PbHgS (P2_1/m, No. 11) by r2SCANh -> formation energy -0.33 eV per atom
TiNiGe (Pnma) by r²SCAN -> formation energy -0.70 eV per atom
SiCCl3F3 (P2_1/c, No. 14) by HSE06 -> formation energy -1.64 eV per atom
chalcopyrite magnesium germanium arsenide by optB86b-vdW -> formation energy -0.27 eV per atom